| formula | symmetry | theory | result |
|---|---|---|---|
| OsBa2LiN4 | P2_1/m, no. 11 | r2SCAN meta-GGA | ρλ product along the least favorable axis 363 ×10⁻¹⁶ Ω m² |
| As16Te3 | R-3m | r2SCAN+rVV10 | ρλ product along the least favorable axis 209 ×10⁻¹⁶ Ω m² |
| NbV4Mn5 | P4/mmm | r2SCAN meta-GGA | ρλ product along the least favorable axis 334 ×10⁻¹⁶ Ω m² |
| Bi4Ag4Ca3 | Immm, no. 71 | r2SCAN+rVV10 | ρλ product along the least favorable axis 86.2 ×10⁻¹⁶ Ω m² |
| ErSi2 | I4_1/amd, no. 141 | r2SCAN meta-GGA | ρλ product along the least favorable axis 17.7 ×10⁻¹⁶ Ω m² |
| Al3RhRu2Sc3 | P-62m, no. 189 | r2SCAN meta-GGA | ρλ product along the least favorable axis 19.1 ×10⁻¹⁶ Ω m² |
| Ga2InMg3Gd3 | P-62m, no. 189 | r2SCAN meta-GGA | ρλ product along the least favorable axis 198 ×10⁻¹⁶ Ω m² |
| Sc2Ir3Si5 | Ibam | r2SCAN meta-GGA | ρλ product along the least favorable axis 33.0 ×10⁻¹⁶ Ω m² |
| SnAlAu4Cu2 | R-3m, no. 166 | r2SCAN meta-GGA | ρλ product along the least favorable axis 10.8 ×10⁻¹⁶ Ω m² |
| Ni3FeMo6N2 | P2_1, no. 4 | r2SCAN meta-GGA | ρλ product along the least favorable axis 39.0 ×10⁻¹⁶ Ω m²; transport spin polarization Pt 20 % |
| KNaIrBr6 | P312 | r2SCAN+rVV10 | ρλ product along the least favorable axis 143 ×10⁻¹⁶ Ω m²; transport spin polarization Pt -100 % |
| Ti2Nb | P21/m | r2SCAN meta-GGA | ρλ product along the least favorable axis 24.5 ×10⁻¹⁶ Ω m²; transport spin polarization Pt 2 % |